Computed values

H-terminated Ge(001)-(2×1) except at the reaction site, reaction BCl2* + H* → BCl* + HCl(g) (elimination from an adsorbed fragment; the group's Cl leaves with the other site's H, and its B atom bonds to that site) at the two atoms of one dimer (Ge-BCl2 and Ge-H), periodic surface cell, 2.56 nm²; r2SCAN+rVV10; R(Cl-H) in the transition-state geometry, new bond 1.56 Å; R(B-Ge) in the transition-state geometry, new bond 2.08 Å; transition-state interatomic distance of the B–Cl bond broken in the reaction 2.56 Å; transition-state interatomic distance of the Ge–H bond broken in the reaction 2.14 Å; lower bound on the TS imaginary frequency 548 cm-1